formula & space group & case & method & remark & result \\
\hline
GaB$_2$P$_2$Sb & No. 156 & - & DFT-r2SCAN & - & a-axis lattice constant 3.600 angstrom; c 8.909 angstrom; ρ 4.569 g/cm3; mean nearest-neighbour (NN) spacing 2.121 angstrom \\
GaAl3As3Sb & P3m1 & - & rMGGAC & doubtful: the run may have ended in a false, metastable or unconverged electronic or spin state & directionally averaged hole effective mass (harmonic mean) 0.326 m0 \\
Cu2ZnGeTe4 & I-4 & - & DFT-HSE06 & - & heat of formation -0.31 eV/atom \\
NaSrTeI & No. 160 & in the unit cell of NaCaTeI & DFT-r2SCAN & - & computed E$_g$^dir 3.247 eV \\
BeZnSn$_2$As$_4$ & No. 121 & - & DFT-HSE06 & - & computed band gap 0.81 eV \\
IrPt$_2$Pd & No. 123 & - & DFT-HSE06 & - & near-Fermi-level density of states (DOS, window half-width ≈ 0.2 eV) 1.062 states/eV per atom; avg. Fermi velocity v$_F$ 3.997 10⁵ m/s; Voigt–Reuss–Hill shear modulus 82.35 GPa; Young's modulus E in the Hill approximation 223.8 GPa; second-order elastic constant C$_{11}$ 352.2 GPa; second-order elastic constant C$_{12}$ 204.6 GPa \\
In$_2$Ga$_4$NP$_4$As & No. 1 & - & r2SCAN+D3(BJ)+SOC & - & heat of formation -0.39 eV/atom \\
YZrB$_4$ & No. 191 & SL with (m, n) = (1, 1) & optB88-vdW & - & near-Fermi-level density of states (DOS, window half-width ≈ 0.4 eV) 0.243 states/eV per atom \\